Simulation summary

formula, system, method, remark, s-electron gain inside the atomic sphere vs. the same atom with no defect
amorphous InGaZnO4 of low density (5.24 g/cm³), "In atom (with a share of the trapped electrons; neighbours O at 2.16, 2.29, 2.30 and 2.50 Å; nearest metal In at 2.84 Å; 1.77 Å from the defect) at an O vacancy holding one H (charge -1; as H on metal; the missing O was bonded to 2 In and 1 Zn; nearest metals In at 1.5 Å, In at 1.8 Å, Zn at 2.1 Å, Ga at 3.3 Å and Zn at 3.5 Å)", r²SCAN, "a learned potential made the glass; it may ionize in a larger cell; metals trap two of the electrons, and in HSE06 such forms are almost never as stable as charge +1", 0.24
a-In–Ga–Zn–O with cation ratio In:Ga:Zn = 1:1:2, "In atom (with a share of the trapped electrons; neighbours O at 2.10, 2.21, 2.22 and 2.64 Å; nearest metal Zn at 2.60 Å; 1.75 Å from the defect) at an O vacancy with one H 3.1 Å away (charge -1; as H on metal; the missing O was bonded to 2 Ga and 1 Zn; the metals nearest to the vacant site are In at 1.8 Å, Zn at 2.1 Å, Ga at 2.7 Å, In at 3.0 Å and Ga at 3.1 Å)", r²SCAN, "a learned potential made the glass; it may ionize in a larger cell; metals trap two of the electrons, and in HSE06 such forms are almost never as stable as charge +1", 0.21
"indium gallium oxide (amorphous, 1 In per 2 Ga)", "Ga atom (with a share of the trapped electrons; neighbours O at 1.87, 1.96 and 2.21 Å; nearest metal In at 2.68 Å; 1.25 Å from the defect) at an O vacancy (charge 0; the missing O was bonded to 1 In and 2 Ga; nearest metals Ga at 1.2 Å, In at 2.2 Å, Ga at 2.6 Å, Ga at 2.8 Å and Ga at 3.5 Å)", r²SCAN, a learned potential made the glass, 0.19